r²SCAN+rVV10 predicts that UCrSe$_{4}$ (P2/m, No. 10) has an effective mass of holes at 13° to the bc-plane normal of 1.4 m_0, a b-axis hole mass m$_{h}$,b of 1.6 m_0 and a valence-band hole effective mass at an angle of 13° to c of 2.4 m_0.

r²SCAN+rVV10 gives (PCl4)(Cl3) (P-421m) an in-plane (ab) hole effective mass of 22 m_0 and a c-axis hole effective mass of 24 m_0.

r²SCAN+U predicts that Fe2(HPO3)F2 (Pnma) has a b-axis hole mass m$_{h}$,b of 8.5 m_0 and a c-axis hole effective mass of 21 m_0.

r2SCAN predicts that CdCu$_{2}$GeSe$_{2}$S$_{2}$ (C2, No. 5) has a hole effective mass at 18° from the normal to the ab plane of 0.56 m_0, a b-axis hole mass m$_{h}$,b of 0.79 m_0 and a m$_{h}$* (18° from a) of 1.4 m_0.

r²SCAN+rVV10 predicts that C$_{5}$H$_{6}$O$_{4}$Zn (P2/c, No. 13) has a b-axis hole mass m$_{h}$,b of 4.5 m_0, a hole effective mass at 18° from the normal to the ab plane of 6.8 m_0 and a m$_{h}$* (18° from a) of 14 m_0.

r²SCAN+U+rVV10 gives Rb<sub>3</sub>MoO<sub>4</sub> (Pmn2<sub>1</sub>, no. 31) a hole effective mass along [100] of 22 m_0, a c-axis hole effective mass of 32 m_0 and a b-axis hole mass m$_{h}$,b of 32 m_0.

r2SCAN gives corundum-type Rh$_{2}$O$_{3}$ an in-plane (ab) hole effective mass of 5.5 m_0 and a c-axis hole effective mass of 1.6 m_0.

r²SCAN+rVV10 gives InAuAg$_{2}$Br$_{6}$ (R3, No. 146) an in-plane (ab) hole effective mass of 0.85 m_0 and a c-axis hole effective mass of 9.1 m_0.